PtNiCu2 (space group P4mm)
functional: WC
remark: doubtful
total magnetic moment per atom: 0.00 μB/atom